First-principles data

Formula	Space group	System	Method	Remark	Result	expt.
triclinic Tl$_{2}$ScYSe$_{4}$	P1	-	HSE06	doubtful: it includes the strain energy of another functional's geometry	energy difference ΔE with respect to the P2/m ordered configuration -2.490 meV atom⁻¹	-
cubic GaCoRuZr	F-43m	-	SCAN	-	calculated E$_{g}$ 0.0 eV	-
monoclinic GaFeO$_{4}$	P2$_{1}$/c	at the lattice parameters of RuGaO$_{4}$	vdW-DF-cx	-	net spin moment 0.5 μ_B/atom	-
BaLaFe4O7	I-4	-	HSE06	-	highest spin moment of any atom 3.786 Bohr magnetons	-
KNaTl2Cl8	I-4	-	PBEsol	-	volume per atom 28 Å³/atom	-
BaSrHf2O6	R3m	-	PBEsol	-	D$_{calc}$ 7.973 g/cc; mean NN distance 2.219 angstrom; cell parameter a 5.843 angstrom; cell parameter along the c axis 14.32 angstrom; Hf-site bond length averaged over the 6 nearest neighbours 2.067 angstrom	-
wurtzite zinc polonide	-	(0001) biaxial strain, ε = +3%	LDA	-	strain-induced change in total energy 15.20 meV atom⁻¹; avg. in-plane stress (+ = tension) 2.562 GPa	-
tetragonal copper aluminum ditelluride (CuAlTe$_{2}$)	I-42d	(001) biaxial strain, ε = +1.5%	B3LYP	-	calculated E$_{g}$ 2.4 eV	unstrained CuAlTe2 (I-42d): band gap 2.06 eV (approximate)
Ga4BSbAs4	Imm2	-	PET-OMAD-S (machine-learned potential)	without LO-TO splitting	highest Γ-point phonon frequency 533 cm^-1	-
monoclinic Pb$_{5}$S$_{2}$Se$_{2}$Te	C2/m	-1.5% strain applied along the [010] axis	HSE06	-	cell parameter a 13.75 angstrom; b-axis lattice constant 6.111 angstrom; cell parameter along the c axis 9.728 angstrom; D$_{calc}$ 7.943 g/cc; mean NN distance 2.973 angstrom; minimum distance from S to its nearest neighbors 2.910 angstrom	-
trigonal boron sulfide (B$_{2}$S$_{3}$)	P3$_{1}$21	-	PBE0@PBE	-	calculated E$_{g}$ 3.8 eV	B2S3 (phase not stated): band gap 3.7 eV
La2Zn5Al3	P-4m2	at 4.5 GPa	r2SCAN	-	volume per atom 19 Å³/atom	-
tetragonal Al$_{4}$NiCoRu$_{2}$	P4/mmm	-	PBEsol	-	formation energy per atom -0.7 eV atom⁻¹	-
MoPO4	Cmcm	at 15 GPa	r2SCAN	not the ground state	net spin moment 0.5 μ_B/atom	-
cubic AlCo$_{2}$Mn	Pm-3m	-	PBEsol	doubtful: the average over energy may be far from the value at the Fermi level itself, and can even change the other way	D(E) averaged from about 0.4 eV below to about 0.4 eV above E$_{F}$ 0.632 states/eV per atom	-
ZrAg5	P4/mmm	-	EAM (force field)	-	elastic stiffness constant C$_{44}$ 51.74 GPa; Poisson's ratio (Voigt–Reuss–Hill average) 0.381; longitudinal acoustic velocity (polycrystalline average) 3.729 km s⁻¹; shear sound speed (polycrystalline) 1.636 km s⁻¹; elastic-constant Debye temperature T$_{D}$ 209.1 K	-